1. interstitial hydrogen near the interface between Si3N4 and Si(111), depth of 5.4 Å in amorphous Si3N4 from interface 1, 1 N neighbor(s) in charge state +1, 1 Si neighbor(s) in charge state -1: HSE06 hybrid DFT (remark: one site in one model; shallow levels aren't counted; its depth differs with its charge) stable defect charge at E_F − E_V = 0, with E_V that of Si 1 e, equilibrium defect charge for the Fermi level at E_C of Si -1 e
2. interstitial O near the interface of Al2O3 on Si(001), 0.5 Å into the amorphous Al2O3 from interface 2, the lower (001) face of Si against Al2O3, bonded to 2 Si at charge 0, bonded to 3 Al at charge -2: r2SCAN meta-GGA (remark: one site in one model; shallow levels aren't counted; includes a wider rearrangement of the stack; the defect moves or rebonds away from this site; its depth differs with its charge) stable defect charge at E_F − E_V = 0, with E_V that of Si 0.00 e, equilibrium defect charge for the Fermi level at E_C of Si -2 e